compound; space group; case; method; remark; mean phonon-defect scattering rate from the force-constant change alone (0.5 THz) [ns⁻¹]; mean phonon-defect scattering rate from the force-constant change alone (1 THz) [ns⁻¹]; mean phonon-defect scattering rate from the force-constant change alone (1.5 THz) [ns⁻¹]; mean phonon-defect scattering rate from the force-constant change alone (2 THz) [ns⁻¹]; mean phonon-defect scattering rate from the force-constant change alone (3 THz) [ns⁻¹]; mean phonon-defect scattering rate from the force-constant change alone (4 THz) [ns⁻¹]
ZnInGaO4; No. 160; Au_In center, ordered model, neutral, 1e20 defects/cm³; PBEsol (partly with r²SCAN force constants) + T-matrix and Boltzmann transport; "the same calculation in r2SCAN missed its lab check; the real, disordered material conducts heat much less well"; 0.023; 0.32; 1.7; 3.2; 28; 52